hexagonal Li2 Ni1 Pt3 [P$\bar{6}$2m] was studied in r2SCAN, where its magnetic moment per atom equals 0.2 μB/atom.
Ag3CuO6 [P1] was studied in r²SCAN+U, where its magnetic moment per atom equals 0.0 μB/atom.
Within r²SCAN+rVV10, trigonal In1 Na1 S1 Se1 [P3m1] is found to have a magnetic moment per atom of 0.0 μB/atom.
tetragonal Cu1 Li2 S4 V1 [P$\bar{4}$2m] was studied in r2SCAN, where its magnetic moment per atom equals 0.0 μB/atom.
trigonal Mo1 Zn5 [P$\bar{3}$m1] was studied in r2SCAN, where its magnetic moment per atom equals 0.0 μB/atom.
Within HSE06, monoclinic Bi2 Mg1 O6 Ti1 [P2$_{1}$/c] is found to have a magnetic moment per atom of 0.0 μB/atom.
Within HSE06, Ba3Ga3N5 [P-1] is found to have a magnetic moment per atom of 0.0 μB/atom.
Within r2SCAN, orthorhombic Cd1 Cu2 Te4 Zn1 [Pmn2$_{1}$] is found to have a magnetic moment per atom of 0.0 μB/atom.
SrAgAlSb2 [P3m1] was studied in HSE06, where its magnetic moment per atom equals 0.0 μB/atom.
tetragonal Al5 Cr1 Cu2 Mn4 Si6 [P4mm] was studied in r2SCAN, where its magnetic moment per atom equals 0.0 μB/atom.
Within r²SCAN+rVV10, tetragonal Al1 Cd2 Cu1 Se4 [I$\bar{4}$2m] is found to have a magnetic moment per atom of 0.0 μB/atom.
tetragonal Ba1 Se4 Sn1 Tl2 [P$\bar{4}$2$_{1}$c] was studied in r²SCAN+rVV10, where its magnetic moment per atom equals 0.0 μB/atom.
Within r2SCAN, trigonal O1 Ti6 [P$\bar{3}$1c] is found to have a magnetic moment per atom of 0.0 μB/atom.
Within r²SCAN+rVV10, tetragonal Mg1 Pb3 S4 [I4/mmm] is found to have a magnetic moment per atom of 0.0 μB/atom.
Al8C5S2 [R-3m] was studied in HSE06+D3, where its magnetic moment per atom equals 0.0 μB/atom.
LaAcSb2 [R-3m] was studied in r2SCAN, where its magnetic moment per atom equals 0.0 μB/atom.